LAK on r2SCAN geometries run on amorphous phase of In-Ga-Zn-O with 2:2:1 cation stoichiometry, In atom (bonded to 6 O; to 5 O without the defect; 2.90 Å from the defect) at interstitial H (charge -1; as a hydroxyl; nearest metals Zn at 2.4 Å, Zn at 2.5 Å, In at 2.8 Å, In at 2.9 Å and In at 2.9 Å) (remark: such values missed their lab check, which had only other elements; a learned potential made the glass; metals trap two of the electrons, and in HSE06 such forms are almost never as stable as charge +1; includes a lasting rearrangement of the glass) finished: ¹¹⁵In NQCC (C_Q) = -188 MHz
r2SCAN run on amorphous phase of In-Ga-Zn-O with 4:1:1 cation stoichiometry, In atom (bonded to 5 O; to 6 O without the defect; 2.82 Å from the defect) at interstitial H (charge -1; as a hydroxyl; nearest metals In at 2.6 Å, In at 2.6 Å, Zn at 2.7 Å, In at 2.8 Å and In at 2.8 Å) (remark: such values missed their lab check, which had only other elements; a learned potential made the glass; metals trap two of the electrons, and in HSE06 such forms are almost never as stable as charge +1) finished: ¹¹⁵In NQCC (C_Q) = -304 MHz, asymmetry parameter η of the electric field gradient tensor = 0.79
LAK on r2SCAN geometries run on amorphous In-Ga-Zn oxide (In:Ga:Zn = 2:1:1), In atom (bonded to 5 O; 3.12 Å from the defect) at interstitial H (charge -1; as a hydroxyl; nearest metals Zn at 2.5 Å, Ga at 2.8 Å, In at 2.8 Å, In at 3.0 Å and In at 3.0 Å) (remark: such values missed their lab check, which had only other elements; a learned potential made the glass; it may ionize in a larger cell; metals trap two of the electrons, and in HSE06 such forms are almost never as stable as charge +1; the sign means little, as η is near 1) finished: ¹¹⁵In NQCC (C_Q) = -147 MHz
r2SCAN run on amorphous In2O3, In atom (bonded to 6 O; to 5 O without the defect; 2.70 Å from the defect) at an O vacancy holding two H (charge 0; as two H on metals; the missing O was bonded to 4 In; nearest metals In at 1.8 Å, In at 2.4 Å, In at 2.5 Å, In at 3.1 Å and In at 3.7 Å) (remark: such values missed their lab check, which had only other elements; a learned potential made the glass) finished: ¹¹⁵In NQCC (C_Q) = -222 MHz, asymmetry parameter η of the electric field gradient tensor = 0.72
HSE06 on r2SCAN geometries run on low-density a-InGaZnO4 (ρ = 5.24 g/cm³), In atom (bonded to 5 O; 2.78 Å from the defect) at interstitial H (charge -1; as a hydroxyl; nearest metals In at 2.6 Å, In at 2.6 Å, Ga at 2.7 Å, Ga at 2.8 Å and In at 2.8 Å) (remark: such values missed their lab check, which had only other elements; a learned potential made the glass; metals trap two of the electrons, and in HSE06 such forms are almost never as stable as charge +1) finished: ¹¹⁵In NQCC (C_Q) = -332 MHz
LAK on r2SCAN geometries run on amorphous phase of In-Ga-Zn-O with 3:1:1 cation stoichiometry, In atom (bonded to 6 O; 3.61 Å from the defect) at an O vacancy (charge 0; the missing O was bonded to 4 In; nearest metals In at 1.9 Å, In at 2.0 Å, In at 2.6 Å, In at 2.6 Å and In at 3.6 Å) (remark: such values missed their lab check, which had only other elements; a learned potential made the glass) finished: ¹¹⁵In NQCC (C_Q) = -168 MHz
HSE06 on r2SCAN geometries run on amorphous phase of In-Ga-Zn-O with 10:1:1 cation stoichiometry, In atom (with a share of the trapped electrons; neighbours O at 2.13, 2.13 and 2.14 Å; nearest metal Zn at 2.92 Å; 2.63 Å from the defect) at an O vacancy holding one H (charge -1; as H on metal; the missing O was bonded to 4 In; nearest metals In at 2.2 Å, In at 2.4 Å, In at 2.5 Å, In at 2.6 Å and In at 2.6 Å) (remark: such values missed their lab check, which had only other elements; a learned potential made the glass; it may ionize in a larger cell; metals trap two of the electrons, and in HSE06 such forms are almost never as stable as charge +1) finished: ¹¹⁵In NQCC (C_Q) = -171 MHz, asymmetry parameter η of the electric field gradient tensor = 0.38
LAK on r2SCAN geometries run on amorphous phase of In-Ga-Zn-O with 4:2:3 cation stoichiometry, In atom (bonded to 5 O and 1 H; to 5 O without the defect; 2.14 Å from the defect) at interstitial H (charge -1; as H on metal; nearest metals In at 1.8 Å, In at 2.1 Å, Zn at 2.5 Å, Ga at 2.5 Å and Zn at 3.2 Å) (remark: such values missed their lab check, which had only other elements; a learned potential made the glass; usually not the lowest form at this charge; the sign means little, as η is near 1) finished: ¹¹⁵In NQCC (C_Q) = -260 MHz
LAK on r2SCAN geometries run on amorphous indium gallium oxide with an atomic In:Ga ratio of 3:1, In atom (with a share of the trapped electrons; neighbours O at 2.07, 2.14 and 2.15 Å; nearest metal In at 2.87 Å; 1.81 Å from the defect) at an O vacancy (charge 0; the missing O was bonded to 4 In; nearest metals In at 1.8 Å, In at 2.2 Å, In at 2.3 Å, In at 2.4 Å and Ga at 3.6 Å) (remark: such values missed their lab check, which had only other elements; a learned potential made the glass) finished: ¹¹⁵In NQCC (C_Q) = 247 MHz, asymmetry parameter η of the electric field gradient tensor = 0.20
LAK on r2SCAN geometries run on amorphous In-Zn oxide (In:Zn = 1:3), In atom (bonded to 6 O at 2.11 to 2.29 Å), defect-free, quenched sample 4 (remark: such values missed their lab check, which had only other elements; a learned potential made the glass) finished: ¹¹⁵In NQCC (C_Q) = 139 MHz
LAK on r2SCAN geometries run on amorphous indium gallium oxide with an atomic In:Ga ratio of 1:2, In atom (bonded to 5 O; 3.52 Å from the defect) at an O vacancy holding one H (charge -1; as H on metal; the missing O was bonded to 4 In; nearest metals In at 2.0 Å, In at 2.1 Å, In at 2.2 Å, In at 2.8 Å and Ga at 3.3 Å) (remark: such values missed their lab check, which had only other elements; a learned potential made the glass; metals trap two of the electrons, and in HSE06 such forms are almost never as stable as charge +1) finished: ¹¹⁵In NQCC (C_Q) = 69 MHz
r2SCAN with semicore states run on amorphous indium zinc oxide with an atomic In:Zn ratio of 5:1, In atom (bonded to 5 O at 2.10 to 2.33 Å), sample 1, generated by quenching, no defect introduced (remark: such values missed their lab check, which had only other elements; a learned potential made the glass) finished: ¹¹⁵In NQCC (C_Q) = -306 MHz
HSE06 on r2SCAN geometries run on amorphous phase of In-Ga-Zn-O with 3:2:1 cation stoichiometry, In atom (bonded to 6 O at 2.11 to 2.44 Å), sample 1, generated by quenching, no defect introduced (remark: such values missed their lab check, which had only other elements; a learned potential made the glass) finished: ¹¹⁵In NQCC (C_Q) = -229 MHz
LAK on r2SCAN geometries run on amorphous indium zinc oxide with an atomic In:Zn ratio of 1:1, In atom (with a share of the trapped electrons; neighbours O at 2.13, 2.18, 2.18 and 2.45 Å; nearest metal In at 2.80 Å; 5.24 Å from the defect) at interstitial H (charge -1; as a hydroxyl; nearest metals In at 2.6 Å, In at 2.6 Å, Zn at 2.7 Å, In at 2.7 Å and Zn at 2.7 Å) (remark: such values missed their lab check, which had only other elements; a learned potential made the glass; the structure isn't a minimum in HSE06; it may ionize in a larger cell; metals trap two of the electrons, and in HSE06 such forms are almost never as stable as charge +1; includes a lasting rearrangement of the glass) finished: ¹¹⁵In NQCC (C_Q) = -260 MHz, asymmetry parameter η of the electric field gradient tensor = 0.32
HSE06 on r2SCAN geometries run on amorphous phase of In-Ga-Zn-O with 1:1:2 cation stoichiometry, In atom (bonded to 4 O and 1 H; to 5 O without the defect; 2.05 Å from the defect) at an O vacancy holding two H (charge +2; as one H on metal and a hydroxyl; the missing O was bonded to 3 In and 1 Zn; nearest metals Zn at 1.9 Å, In at 2.0 Å, In at 2.3 Å, In at 2.9 Å and Zn at 3.7 Å) (remark: such values missed their lab check, which had only other elements; a learned potential made the glass) finished: ¹¹⁵In NQCC (C_Q) = 240 MHz
HSE06 on r2SCAN geometries run on amorphous phase of In-Ga-Zn-O with 5:1:3 cation stoichiometry, In atom (bonded to 5 O and 1 H; to 5 O without the defect; 2.29 Å from the defect) at an O vacancy holding one H (charge +1; as H on metal; the missing O was bonded to 3 In and 1 Ga; nearest metals Ga at 1.8 Å, In at 2.2 Å, In at 2.3 Å, In at 2.3 Å and In at 3.4 Å) (remark: such values missed their lab check, which had only other elements; a learned potential made the glass) finished: ¹¹⁵In NQCC (C_Q) = -310 MHz